Calculated properties

With DFT-HSE06, we obtain for the Si–Al complex ($\mathrm{Si_{Hf}}$–$\mathrm{Al_{Si}}$) in zircon-type HfSiO$_{4}$ (charge -2, spin 1/2, about C1 symmetry, nucleus: Al with 4 O at 1.72 to 1.75 Å, part of the defect, 3.34 Å from the atom with the most spin) a ²⁷Al quadrupolar coupling constant of -9.32 MHz, an asymmetry parameter of the electric-field-gradient (EFG) tensor of 0.53, a net spin within the atom's Voronoi cell of 0.002 electrons, a l = 1 component of the spin population in the atom's PAW sphere of 0.001 electrons and a d contribution to the site's PAW-sphere spin magnetisation of 0.001 electrons.

With PBEsol ΔSCF on HSE06 geometries, we obtain for an Al atom (bonded to 4 O at 1.78 to 1.91 Å and 1 Al at 2.75 Å; 1.8 Å from the defect's centre; 4.0 Å into the amorphous Al2O3 from the interface) at an O vacancy (charge 0; 2.6 Å into the amorphous Al2O3 from the interface) in a stack of amorphous Al$_{2}$O$_{3}$ film on a β-Ga$_{2}$O$_{3}$($\bar{2}$01) substrate (remark: atoms' shifts narrowly missed their lab check; one small model of the interface; the glass has partly ordered; the frozen core made Al's shifts 12% off in test molecules) a ΔE$_{B}$(Al 2p) relative to the same atom in the defect-free system of -0.23 eV, a ΔE$_{B}$^initial(Al 2p) vs. the same atom without the defect of 0.22 eV and a screening part of the defect-induced Al 2p core-level shift (same atom, with vs. without the defect) of -0.45 eV.

Calculations on an ordered monolayer of the carboxylic acid C12H25NO2 (R-COOH → RCOO* + ½ H2, R = 11-aminoundecyl) on clean Ni(111) single-crystal surface (coverage 5.5 molecules nm⁻², 2 per surface cell) with BEEF-vdW on rev-vdW-DF2 geometries (remark: not checked against measurements) yield an average reaction energy per adsorbate (uncoated surface and gas as reference, negative = favourable) of -1.23 eV and a bare-surface work function Φ$_{0}$ of 5.28 eV.

Calculations on an O atom (bonded to 1 In and 2 Ga; 3.08 Å from the defect) at interstitial H (charge -1; as H on metal; nearest metals In at 1.9 Å, In at 2.0 Å, Ga at 2.7 Å, In at 3.2 Å and In at 3.2 Å) in a-In-Ga-O (cation ratio In:Ga = 3:1) with LAK on r2SCAN geometries (remark: such values missed their lab check; a learned potential made the glass; usually not the lowest form at this charge; includes a lasting rearrangement of the glass; the sign means little, as η is near 1) yield a ¹⁷O QCC (C_Q) of -4.32 MHz.

Calculations on a Ga atom (bonded to 4 O; 3.87 Å from the defect) at interstitial H (charge -1; as H on metal; nearest metals In at 1.8 Å, Zn at 1.9 Å, Ga at 2.3 Å, In at 2.6 Å and In at 3.5 Å) in a-In–Ga–Zn–O with cation ratio In:Ga:Zn = 2:3:1 with LAK on r2SCAN geometries (remark: such values missed their lab check; a learned potential made the glass; usually not the lowest form at this charge; includes a lasting rearrangement of the glass) yield a C_Q(⁷¹Ga) of 16.3 MHz.

With optB88-vdW//rev-vdW-DF2, we obtain for Al(acac)Cl adsorbed on Al/Cu-terminated η2-CuAl(001) (axes b < c < a) (acac: acetylacetonate) (remark: the same calculation in rev-vdW-DF2 missed its lab check) an E$_{form}$ (ref. Al(s), CH$_{4}$(g), H$_{2}$O(g), HCl(g), H$_{2}$(g)) of -0.31 eV.

Calculations on the Au monomer at an A step (square microfacet) on Pd(111) with transition-state theory on RPBE with PBEsol's prefactor (remark: the same calculation in r2SCAN+rVV10 missed its lab check on barriers; the slab's magnetism may be an artefact; only a scale, as the barrier is under 3 kT) yield a single-path rate of terrace migration by hopping at 250 °C of 1.3e+11 s⁻¹ and a single-path rate of terrace migration by hopping at 400 °C of 2.1e+11 s⁻¹.

Calculations on the band of the antisymmetric C-H stretch of CH3 bonded to Ru and Si (2 modes per cell) at the reacting site before the step SiMe3* → SiMe2* + Me* (earlier: SiMe3(NMe2) dissociates at its bond to NMe2) on uncovered (0001) face of ruthenium (lateral cell size 1.0 nm²) with rev-vdW-DF2 (remark: not checked against measurements) yield an infrared intensity I$_{⊥}$ (per cell, field perpendicular to the surface plane) of 0.0 km/mol.

With DFT (LDA), we obtain for a bilayer of HfSSe (S-Hf-Se from the bottom) on HfSSe (Se-Hf-S from the bottom) in AcB BcA stacking (atomic planes listed from the bottom, A/B/C for anions and a/b/c for cations) (remark: not checked against measurements) an energy relative to AcB CaB stacking of 46.32 meV per unit cell and an interlayer spacing d (between the facing atomic planes) of 3.372 Å.

With rev-vdW-DF2, we obtain for CH$_{3}$ adsorbed on Mo(321) with a precoverage of 1.2 C$_{6}$H$_{6}$ nm⁻² (simulation cell of 1.67 nm² in the surface plane) (remark: this method missed its lab check on clean surfaces) an adsorption energy E$_{ads}$ (negative = bound) of -2.78 eV.

With DFT-HSE06, we obtain for Zn on In's site next to interstitial F in bixbyite In2O3 in Ia-3 (charge -1, spin 1/2, on the In site with 6 O at a mean 2.18 Å, about C1 symmetry, nucleus: In with 1 F at 2.15 Å and 6 O at 2.15 to 2.28 Å, 2.2 Å from the atom with the most spin) (remark: the isotropic part lacks core polarization) a smallest-magnitude principal component of the indium-115 hyperfine interaction of -69.6 MHz, an indium-115 hyperfine tensor eigenvalue with the second-largest absolute value of -70.9 MHz and a principal ¹¹⁵In hyperfine coupling constant of largest magnitude of -73.8 MHz.

Calculations on a Ga atom (bonded to 4 O; 3.31 Å from the defect) at interstitial H (charge -1; as H on metal; nearest metals Zn at 1.6 Å, Zn at 1.8 Å, Zn at 3.1 Å, Zn at 3.2 Å and Ga at 3.3 Å) in a-Ga-Zn-O (cation ratio Ga:Zn = 1:5) with LAK on r2SCAN geometries (remark: such values missed their lab check; a learned potential made the glass; usually not the lowest form at this charge; the sign means little, as η is near 1) yield a C_Q(⁷¹Ga) of 18.8 MHz.

Calculations on a surface O atom (bonded to 2 Zr, and to Zr of the adsorbate; 0.4 Å below the adsorbate-free surface's top heavy atom) beside the adsorbed product of the step O-H* + O-Zr(NMe2)3* → (O)2Zr(NMe2)2* + HNMe2 (earlier: Zr(NMe2)4 binds at O-H and loses NMe2 as HNMe2) on ZrO$_{2}$($\bar{1}$11) (monoclinic, hydroxylated, bridging OH at 4.5 nm⁻²) (areal coverage of 0.75 per square nanometer) with PBEsol ΔSCF on r2SCAN+rVV10 geometries (remark: its lab check passed, but had no case like this; the product may have lower forms) yield a binding energy E$_{b}$ of the oxygen 1s level with respect to the vacuum level of the surface without adsorbates (calibrated to one measured line) of 534.39 eV and a binding energy offset of the oxygen 1s photoemission peak from the substrate's own peak of -0.44 eV.

Calculations on the Ti–Li complex ($\mathrm{Ti_{Al}}$–$\mathrm{Li_{Al}}$) in 2H-AlN (charge +1, spin 1, about C1 symmetry, nucleus: Al with 4 N at 1.86 to 1.89 Å, 1.89 Å from the atom with the most spin) with DFT-HSE06 (remark: the ground state is unsure; the sign means little, as η is near 1) yield a ²⁷Al quadrupolar coupling constant of -3.94 MHz and an asymmetry parameter of the electric-field-gradient (EFG) tensor of 0.96.

Calculations on the reaction AlH3(N(CH3)3)* → AlH2(N(CH3)3)* + H* on Al/Rh-terminated RhAl(110) precovered with 15.8 Rh per nm² (simulation cell of 1.01 nm² in the surface plane) with rev-vdW-DF2 yield a breaking Al-H bond distance at the TS of 2.07 Å, a rigid-slab imaginary frequency at the first-order saddle point, given as a positive number of 259 cm-1, a net charge on the adsorbate at the saddle point (Bader partitioning) of 1.10 e and a ΔZPE‡ (forward) of -0.04 eV.

Calculations on Al–N(CH$_{3}$)$_{2}$ bond cleavage in Al(N(CH$_{3}$)$_{2}$)(CH$_{3}$)* to Al(CH$_{3}$)* + N(CH$_{3}$)$_{2}$* on the Al-terminated (110) surface of D023-ZrAl$_{3}$ with rev-vdW-DF2 (remark: this method missed its lab check) yield an intrinsic activation energy of the surface step, from the adsorbed reactant of 0.72 eV.

With HSE06 on r2SCAN geometries, we obtain for an In atom (neighbours O at 2.16, 2.16, 2.18, 2.19, 2.27 and 2.42 Å; nearest metal In at 3.22 Å; 6.21 Å from the defect) at an O vacancy holding one H (charge 0; as H on metal; the missing O was bonded to 2 In and 1 Ga; nearest metals Ga at 2.1 Å, In at 2.4 Å, In at 2.8 Å, In at 3.2 Å and In at 3.5 Å) in a-In–Ga–Zn–O with cation ratio In:Ga:Zn = 10:1:1 (remark: a learned potential made the glass; it may ionize in a larger cell; this form is never the stable one in HSE06) a s-channel spin population in the atom's projector augmented-wave sphere of 0.004 electrons, a p contribution to the atom's net spin in its projector augmented-wave (PAW) sphere of 0.002 electrons and a net spin of d character in the atom's projector augmented-wave sphere of 0.001 electrons.

Calculations on the reaction AsH2C(CH3)3(g) + Cl* → AsHC(CH3)3* + HCl(g) (exchange with a surface group; the molecule's H atom bonds to the surface group's Cl atom, and the rest of the molecule stays on the surface) at a surface Ga atom on otherwise clean GaAs(001)–c(4 × 4)-α (an adjacent As H-terminated, middle dimer in its block, cell 1.28 nm²) with HSE06-D3(BJ)//r2SCAN+rVV10 (remark: not checked against measurements) yield an E$_{ads}$ of the unreacted molecule (negative = bound) of -1.32 eV and a net reaction energy including product desorption, from separated reactants to separated products of 0.11 eV.

Calculations on Al impurity in Au in Fm$\bar{3}$m with optB86b-vdW on r2SCAN geometries (remark: the same calculation in r2SCAN missed its lab check on differences between solutes) yield an equilibrium activation enthalpy of vacancy-assisted diffusion, with its most stable site as the zero of energy of 0.91 eV.

With DFT-r2SCAN, we obtain for an O atom (bonded to 3 In; to 4 In without the defect; 2.87 Å from the defect) at interstitial H (charge -1; as H on metal; nearest metals In at 1.9 Å, In at 1.9 Å, In at 3.2 Å, In at 3.2 Å and In at 3.5 Å) in a-In-Zn-O (cation ratio In:Zn = 5:1) (remark: such values missed their lab check; a learned potential made the glass; usually not the lowest form at this charge; includes a lasting rearrangement of the glass) a ¹⁷O QCC (C_Q) of 3.00 MHz and an EFG tensor asymmetry of 0.52.

Calculations on SiH3(NiPr2) adsorbed on bare Al(111) (coverage 0.91 per nm², intact) with r2SCAN+rVV10 in VASP (remark: this method missed its lab check) yield an adsorption energy (negative if bound) of -0.55 eV.

With CCSD(T) with measured sublimation enthalpies and rev-vdW-DF2's formation energy of the solid, we obtain for the reaction TiCpCl3(g) + 7 SiH3Cl(g) → TiSi2(s) + CpH(g) + 5 SiCl2(g) + 10 H2(g) a reaction enthalpy at 298 K of 7.44 eV.

With HSE06-D3(BJ)//r2SCAN+rVV10, we obtain for the etch step (*O)3Si(OH) + HF(g) + NH3(g) → (*O)2SiF(OH) + *OH + NH3(g) (HF breaking the Si-O back bond, with NH3 as the proton's relay) on silylated a-SiO$_{2}$ (OSiMe3: 2.1 nm⁻², OH: 2.1 nm⁻²) (at the silicon atom originally bound to oxygen at 1.60, 1.61, 1.62 and 1.65 Å, with the 1.61 Å bond being cleaved, 1.45 nm² slab model) (remark: r2SCAN+rVV10 missed its lab check on barriers; a lower path may exist; one patch of a glass that a learned potential made; one site of one small amorphous model) a ΔE$_{TS}$ vs. isolated reactants of 0.27 eV and a reverse energy barrier ΔE‡ relative to an intermediate of 0.14 eV.

Calculations on an excess argon atom in a-Ti$_{35}$Al$_{15}$N$_{50}$ (in one cell, at the most stable site, with nearby atoms Ti 2.44, Al 2.70, N 2.70, N 2.76, Ti 2.89, Ti 3.03 Å away, without zero-point energy) with RPBE on rescaled r2SCAN geometries (remark: not checked against measurements; the glass itself settled at a site, which makes this unsure; a most stable site has a host atom moved to another place, and a lower one may have been missed; a learned potential made the glass) yield a minimum solution energy per Ar atom, referenced to gaseous Ar of 2.91 eV.